DFT results

| compound | case | method | remark | thermochemical threshold Eth(0 K) [eV] |
|---|---|---|---|---|
| PtOCl⁻ formation by electron attachment to gas-phase PtOCl₂ with loss of a neutral chlorine atom | - | B2GP-PLYP-D3(BJ)//ωB97X-D3(BJ) | not checked against measurements; a ground state's spin is unsure | -1.57 |
| gas-phase dissociative electron attachment e⁻ + BMeF2 → BMeF⁻ + F | - | PBE0-D3(BJ)//ωB97X-D3(BJ) | not checked against measurements | 7.01 |
| gas-phase ion-pair formation e⁻ + SiHMe → SiMe⁺ + H⁻ + e⁻ | - | r2SCAN-D4//ωB97X-D3(BJ) | not checked against measurements | 9.57 |
| gas-phase ion-pair dissociation e⁻ + C₂F₃ → CF₂C⁺ + F⁻ + e⁻ | parent molecule: trifluorovinyl radical | CCSD(T)//ωB97X-D3(BJ) | not checked against measurements | 11.86 |
| gas-phase dissociative electron attachment e⁻ + ZnMe(iBu) → Zn(iBu)⁻ + CH3 | - | ωB97M-V//ωB97X-D3(BJ) | not checked against measurements | 2.35 |
| reaction C₂HCl₃(g) + e⁻ → CHClCCl⁺(g) + Cl(g) + 2e⁻ | parent molecule: trichloroethylene | PBE0-D3(BJ)//ωB97X-D3(BJ) | - | 12.48 |
| dissociative ionization of gaseous Ni(CO)₂(OH₂) by electron impact to give Ni(CO)(OH₂) + CO⁺ + 2 e⁻ | - | B2GP-PLYP-D3(BJ)//ωB97X-D3(BJ) | not checked against measurements | 15.54 |
| the gas-phase ion-pair formation e⁻ + AlCl2(NH2) → AlCl(NH2)⁺ + Cl⁻ + e⁻ | - | ωB97M-V//ωB97X-D3(BJ) | not checked against measurements | 8.76 |
| IrH₂⁻ formation by electron attachment to gas-phase Ir(O)H₂ with loss of a neutral oxygen atom | - | ωB97M-V//ωB97X-D3(BJ) | not checked against measurements; a ground state's spin is unsure | 3.68 |
| the gas-phase dissociative ionization e⁻ + B(OEt)2 → B(OEt) + OEt⁺ (rearranged) + 2 e⁻ | - | B2GP-PLYP-D3(BJ)//ωB97X-D3(BJ) | not checked against measurements | 9.93 |
| loss of F⁻ from CaF₂ on gas-phase electron attachment to leave neutral CaF | - | B2GP-PLYP-D3(BJ)//ωB97X-D3(BJ) | not checked against measurements | 2.57 |
| the gas-phase ion-pair formation e⁻ + CF3COF → CF2CFO⁺ + F⁻ + e⁻ | parent molecule: trifluoroacetyl fluoride | B2GP-PLYP-D3(BJ)//ωB97X-D3(BJ) | not checked against measurements | 11.07 |
| the gas-phase dissociative ionization e⁻ + WF2(OH) → WF2⁺ + OH + 2 e⁻ | - | CCSD(T)//ωB97X-D3(BJ) | not checked against measurements; a ground state's spin is unsure | 12.84 |
| the gas-phase ion-pair formation e⁻ + NbO2(OH) → NbO(OH)⁺ + O⁻ + e⁻ | - | CCSD(T)//ωB97X-D3(BJ) | not checked against measurements; some of this molecule's thresholds have a large triples correction | 12.76 |
| gas-phase ion-pair formation e⁻ + LaCl3(NCMe) → LaCl3⁻ + MeCN⁺ + e⁻ | NCMe: acetonitrile | ωB97M-V//ωB97X-D3(BJ) | not checked against measurements | 11.66 |
| neutral loss of SH on electron ionization of gaseous Sb(SH)₂ (products: Sb(SH)⁺ + SH + 2 e⁻) | - | r2SCAN-D4//ωB97X-D3(BJ) | not checked against measurements | 10.37 |
| gas-phase ion-pair formation e⁻ + Mo(cod)(CO) → Mo(cod)⁻ + CO⁺ + e⁻ | cod: 1,5-cyclooctadiene | r2SCAN-D4//ωB97X-D3(BJ) | not checked against measurements; a ground state's spin is unsure | 14.98 |
| reaction WH₂F₂(g) + e⁻ → WH₂F⁺(g) + F(g) + 2e⁻ | - | ωB97M-V//ωB97X-D3(BJ) | not checked against measurements; a ground state's spin is unsure | 14.34 |
| reaction CHF₂Br(g) + e⁻ → CF₂Br⁺(g) + H(g) + 2e⁻ | - | CCSD(T)//ωB97X-D3(BJ) | - | 12.65 |
| gas-phase dissociative ionization e⁻ + AlMe(O2CH) → Al(O2CH) + CH3⁺ + 2 e⁻ | - | B2GP-PLYP-D3(BJ)//ωB97X-D3(BJ) | not checked against measurements | 11.61 |
| gas-phase ion-pair dissociation e⁻ + OsOCl₄ → OsCl₄⁺ + O⁻ + e⁻ | - | PBE0-D3(BJ)//ωB97X-D3(BJ) | not checked against measurements | 12.06 |
| gas-phase electron-impact dissociative ionization RuH₂(CO) + e⁻ → H⁺ + RuH(CO) + 2e⁻ | - | r2SCAN-D4//ωB97X-D3(BJ) | not checked against measurements | 16.53 |
| gas-phase dissociative ionization e⁻ + GaCl2(OMe) → GaCl2 + OCH3⁺ (rearranged) + 2 e⁻ | - | B2GP-PLYP-D3(BJ)//ωB97X-D3(BJ) | not checked against measurements | 10.88 |
| neutral loss of CO on electron ionization of gaseous Ni(CO)₃(PF₃) (products: Ni(CO)₂(PF₃)⁺ + CO + 2 e⁻) | - | r2SCAN-D4//ωB97X-D3(BJ) | not checked against measurements; the double hybrid and the other functionals disagree | 10.02 |